Task: estimate the r2SCAN result for a (001) slab of Zr<sub>19</sub>N<sub>20</sub> [I4/m].
Answer: surface energy 1.54 J m⁻²

Q: What does r2SCAN give for a (0001) slab of Hf<sub>2</sub>InSbS<sub>6</sub> [P-31m]?
A: The surface energy is 0.05 J m⁻².

Task: estimate the r2SCAN result for a (112) slab of ZrGeSi [I4<sub>1</sub>/amd].
Answer: surface energy 1.53 J m⁻²

Task: estimate the r2SCAN+rVV10 result for a (001) slab of Y<sub>2</sub>Sr<sub>5</sub>O<sub>8</sub> [Cmcm].
Answer: surface energy 1.09 J m⁻²

Task: estimate the r2SCAN+rVV10 result for a (211) slab of potassium metavanadate [P4mm] (remark: may be polar).
Answer: surface energy 0.63 J m⁻²

Task: estimate the r2SCAN result for a (010) slab of MgSr<sub>2</sub>TeO<sub>6</sub> [C2/m].
Answer: surface energy 1.37 J m⁻²

Task: estimate the r2SCAN result for a (110) slab of silica [I-42d] (remark: perhaps lowered by a distortion).
Answer: surface energy 1.99 J m⁻²
In experiments on SiO2 (phase not stated), the mean surface energy is 0.287 J/m² (surface free energy in vacuo).

Task: estimate the r2SCAN result for the (310) surface of Ti5CoSb2 [I4/mcm].
Answer: surface energy 1.40 J m⁻²

Q: What does r2SCAN give for a (015) slab of MnW<sub>2</sub>B<sub>4</sub> [Immm]?
A: The surface energy is 2.11 J m⁻².

Q: What does r2SCAN+rVV10 give for the (102) surface of MgInGaTe4 [I-4]?
A: The surface energy is 0.52 J m⁻².

Q: What does PBEsol give for a (131) slab of Ni<sub>4</sub>ScSi [Cmmm] (nonmagnetic calculation)?
A: The surface energy is 2.18 J m⁻².

Task: estimate the r2SCAN+rVV10 result for a (001) slab of TaPdBaKO<sub>6</sub> [Pnnm].
Answer: surface energy 1.51 J m⁻²

Task: estimate the r2SCAN result for a (010) slab of Mo<sub>5</sub>Nb<sub>7</sub>In<sub>4</sub>O<sub>24</sub> [Pm].
Answer: surface energy 0.10 J m⁻²

Task: estimate the r2SCAN result for a (001) slab of Hg<sub>2</sub>Ru<sub>2</sub>Ta<sub>3</sub> [I4/mmm].
Answer: surface energy 0.87 J m⁻²

Task: estimate the r2SCAN result for a (001) slab of ZrSr<sub>2</sub>GeO<sub>6</sub> [I4/m].
Answer: surface energy 1.26 J m⁻²

Q: What does r2SCAN give for a (311) slab of Sc<sub>3</sub>C<sub>2</sub> [C2/m]?
A: The surface energy is 1.19 J m⁻².

Q: What does r2SCAN give for a (100) slab of HfMgLu<sub>2</sub>As<sub>4</sub> [I4/mmm]?
A: The surface energy is 0.67 J m⁻².

Q: What does r2SCAN+rVV10 give for the (103) surface of Zn6As3Br2Cl [I212121]?
A: The surface energy is 0.43 J m⁻².

Task: estimate the r2SCAN result for a (110) slab of GaOs<sub>4</sub>Sc<sub>5</sub> [Cmmm].
Answer: surface energy 2.03 J m⁻²

Q: What does r2SCAN give for a (001) slab of Nb<sub>10</sub>Ra<sub>5</sub>O<sub>19</sub> [I4/mmm]?
A: The surface energy is 0.31 J m⁻².

Q: What does r2SCAN give for a (201) slab of Sn<sub>3</sub>Mn<sub>4</sub> [Pnma]?
A: The surface energy is 1.05 J m⁻².

Q: What does r2SCAN give for a (11-23) slab of GaPtIrTa<sub>2</sub>Ge [R3m] (remark: may be polar)?
A: The surface energy is 2.45 J m⁻².

Q: What does r2SCAN give for the (110) surface of K2GaAlTeSe3 [Cmmm]?
A: The surface energy is 0.23 J m⁻².

Task: estimate the r2SCAN result for the (11-24) surface of NiWN2 [P63/mmc].
Answer: surface energy 2.47 J m⁻²